First-principles data

At the r2SCAN+U level, V2O3F3 (P1) shows an elastic stiffness constant C11 of 91.8 GPa, an elastic stiffness constant C12 of -37.7 GPa, an elastic stiffness constant C13 of 18.4 GPa, an elastic stiffness constant C22 of 84.1 GPa, an elastic stiffness constant C23 of 28.9 GPa and an elastic stiffness constant C33 of 129 GPa.
According to r²SCAN, Ag₃Al₂Au₄ (C2/m) has a DOS at EF with SOC of 0.23 per eV per atom.
At the r²SCAN level, BiEu₃O₁₄Pb₄ (R3̄m) shows a Eu local moment of 6.01 Bohr magnetons.
In the lab, F4LiLu (I41/a) shows a refractive index of 1.468 (scheelite, at 632.8 nm, in the basal plane, 300 K) and a refractive index of 1.494 (scheelite, at 632.8 nm, along c, 300 K). According to r2SCAN shifted to the HSE06 gap, F₄LiLu (I4₁/a) has a RI at 589 nm (polarization ⊥ c) of 1.50 and an index of refraction along c at a wavelength of 589 nm of 1.51.